DFT results

formula	method	result
Ir(111)/RbCl(100) stack	r2SCAN+rVV10	shortest distance across the interface 2.53 angstrom; dipole potential step across the interface 2.04 eV
Pt(100)/TbN(100) stack	r2SCAN+rVV10	shortest distance across the interface 2.15 angstrom; dipole potential step across the interface 2.44 eV
Au(111) (Fm-3m) on a Cs2PtCl6(111) (Fm-3m) substrate, lattice match 2	r2SCAN+rVV10	shortest distance across the interface 3.07 angstrom; dipole potential step across the interface 0.592 eV
I4/mcm Zr2Ni(101) on P63/mmc MoS2(0001)	r2SCAN+rVV10	shortest distance across the interface 2.26 angstrom; dipole potential step across the interface -1.28 eV
Al(100)/tetragonal HfO<sub>2</sub>(001) stack	r2SCAN+rVV10	shortest distance across the interface 1.82 angstrom; dipole potential step across the interface 0.241 eV
Ag(111)/Rb<sub>2</sub>S(111) stack	r2SCAN+rVV10	shortest distance across the interface 3.28 angstrom; dipole potential step across the interface 1.73 eV
P63/mmc Mo2GaC(0001) on Fd-3m Ge(111)	r2SCAN+rVV10	shortest distance across the interface 2.50 angstrom; dipole potential step across the interface -0.0525 eV
Ti<sub>3</sub>AlC(100)/BiOCl(001) stack	r2SCAN+rVV10	shortest distance across the interface 2.48 angstrom; dipole potential step across the interface -0.968 eV
ZrSi<sub>2</sub>(010)/AuSn(0001) stack, lattice match 2	r2SCAN+rVV10	shortest distance across the interface 2.49 angstrom
P6222 NbSi2(10-10) on P42/mnm MnF2(100)	r2SCAN+rVV10	shortest distance across the interface 1.81 angstrom; dipole potential step across the interface -1.23 eV
HfIr<sub>3</sub>(110)/RbAu(110) stack	r2SCAN+rVV10	shortest distance across the interface 2.65 angstrom; dipole potential step across the interface 2.28 eV
Nb(100)/PbS(100) stack	r2SCAN+rVV10	shortest distance across the interface 2.43 angstrom; dipole potential step across the interface -0.451 eV